Simulation summary

CaBi2TeSe3 (space group R-3m, rhombohedral) was studied in r²SCAN, where its density equals 6.37 g/cm³, its energy above competing phases equals 12 meV/atom and its cohesive energy equals 3.28 eV/atom.

Within r²SCAN, a TiMoAl6(112) slab (space group P4/mmm, tetragonal) is found to have a work function of 4.4 eV.